{"formula": "Hf₂ZrRu₃Ge₂Si", "sg": "Amm2", "xc": "DFT-HSE06", "calculated band gap [eV]": 0.00}
{"formula": "Fe₃SnGe", "case": "(10-11)-cut slab, about 8 Å thick (on the ordered crystal's own axes), with Os for the outermost Fe", "xc": "DFT-r2SCAN", "DOS near EF (about ±0.2 eV) [states/eV per atom]": 0.523, "spin polarisation near the Fermi level [%]": -5.63, "largest atomic spin magnetic moment [μ_B]": 2.466}
{"formula": "Hf₄MoC₃N₂", "sg": "R-3m", "case": "neutral carbon vacancy defect (VC) (next to 3 Hf and 3 Mo), 30-atom cell, from the pure elements", "xc": "DFT-r2SCAN", "defect formation energy [eV]": 0.75}
{"formula": "BaAu₂GaAl(100) slab", "sg": "I-4m2", "case": "4.5 Å film", "xc": "DFT-PBEsol", "calculated band gap [eV]": 0.00}
{"formula": "CdHg₂S₃(010) slab", "sg": "Cc", "case": "6.2 Å film", "xc": "DFT-r2SCAN", "CBM depth below vacuum [eV]": 4.41}
{"formula": "NbAu₄", "case": "(0001)-cut slab, about 12 Å thick ({111} on the underlying cubic axes), with Ni for the outermost Au", "xc": "DFT-r2SCAN", "DOS near EF (about ±0.2 eV) [states/eV per atom]": 1.148, "spin polarisation near the Fermi level [%]": -58.55, "largest atomic spin magnetic moment [μ_B]": 0.935}
{"formula": "Ti₂Al", "sg": "P6₃/mmc", "case": "neutral antisite titanium on the aluminum sublattice (TiAl), 36-atom cell", "xc": "DFT-r2SCAN", "mean radial displacement of the defect's first coordination shell (positive outward) [Å]": 0.018, "maximum atomic displacement in the host lattice [Å]": 0.042}
{"formula": "In₂Al₄AsSb₅", "sg": "P1", "case": "neutral antisite antimony on the indium sublattice (SbIn) (next to 1 As and 3 Sb), 24-atom cell", "xc": "r2SCAN0", "calculated widest DOS gap near the Fermi level EF [eV]": 0.946, "calculated occupied-unoccupied gap [eV]": 0.946}
{"formula": "SrAuBiSe3", "sg": "P21/m", "case": "neutral Sr-on-Bi antisite, 24-atom cell, from the pure elements", "xc": "rev-vdW-DF2", "remark": "doubtful: it includes the strain energy of another functional's geometry", "defect formation energy [eV]": -2.52}
{"formula": "Ca₂MgZn₄Ge₃", "sg": "P-4m2", "xc": "DFT-r2SCAN", "lattice constant a [Å]": 4.168, "lattice parameter c [Å]": 11.09}
{"formula": "Y₂Pt₆Si(110) slab", "sg": "C2/m", "case": "9.5 Å film", "xc": "r2SCAN+SOC", "work function [eV]": 3.84}
{"formula": "Sc₅IrPt₄", "sg": "P4/mmm", "xc": "DFT-PBEsol", "formation enthalpy [eV/atom]": -1.17}
{"formula": "Mg₄La₅Al", "sg": "P4/mmm", "case": "neutral antisite aluminum on the magnesium sublattice (AlMg) (14-fold site), 40-atom cell, from the pure elements", "xc": "DFT-r2SCAN", "defect formation energy [eV]": -0.55}
{"formula": "Sr2MgPd4Sb3", "sg": "P-4m2", "case": "neutral Pd vacancy (site 1 of 3), 30-atom cell", "xc": "DFT-r2SCAN", "DOS near EF (about ±0.4 eV) [states/eV per atom]": 0.419}
{"formula": "Zn₆S₂Se₃Te", "sg": "P-4m2", "case": "neutral zinc vacancy defect (VZn) (site 2 of 3), 24-atom cell, from the pure elements", "xc": "DFT-PBEsol", "remark": "doubtful: the cell, or its vacuum, may be too small for this result", "defect formation energy [eV]": 2.09}
{"formula": "ZrRhCuSi2", "sg": "I-4m2", "case": "Au substituting for Cu, 1 in 5", "xc": "DFT-r2SCAN", "lattice constant a [Å]": 3.809, "lattice parameter c [Å]": 10.32, "mean dopant–neighbour distance over the 8 closest atoms [Å]": 2.600, "lattice volume change on a per-atom basis [%]": 1.804}
{"formula": "TiMnCoGe(110) slab", "sg": "F-43m", "case": "4.1 Å film", "xc": "rev-vdW-DF2", "remark": "doubtful", "net spin moment [μ_B/atom]": 0.43}
{"formula": "Sr2NiO3Cl", "case": "(100) film, about 8 Å thick, with Mn for the outermost Ni", "xc": "DFT-HSE06", "CBM depth below vacuum [eV]": 4.20}
{"formula": "stannite Cu₂HgGeS₄", "case": "palladium substitutional on mercury (PdHg), 1 in 4", "xc": "r2SCAN+rVV10", "remark": "doubtful: the moment doesn't fit the electron count, so bands are partly filled on this k-mesh", "net μ_spin per cell [μ_B]": 1.185, "largest atomic spin magnetic moment [μ_B]": 0.418}
{"formula": "InGa₂BAs₄(010) slab", "sg": "Cm", "case": "5.9 Å film", "xc": "HSE03", "calculated min. direct gap [eV]": 0.628}
{"formula": "Al3AsSb2", "sg": "I-4m2", "case": "(100) surface, 6.4 Å film", "xc": "DFT-r2SCAN", "surface energy σ [J/m²]": 0.73}
{"formula": "Si₂CN₄", "sg": "Aea2", "case": "rhodium substitutional on silicon (RhSi), 6.25% Rh", "xc": "r2SCAN+D3(BJ)-ATM", "net μ_spin per cell [μ_B]": 1, "largest atomic spin magnetic moment [μ_B]": 0.358}
{"formula": "RbLiZnO2", "sg": "I-4m2", "xc": "DFT-PBEsol", "formation enthalpy [eV/atom]": -1.55}
{"formula": "Hf3ZrGaSi", "sg": "C2", "xc": "DFT-r2SCAN", "ρ_calc [g/cm^3]": 10.40, "mean distance to the closest neighbouring atom [Å]": 2.763, "lattice constant a [Å]": 5.260, "unit cell dimension b [Å]": 9.357, "lattice parameter c [Å]": 5.385, "conventional unit cell angle β [°]": 119.2}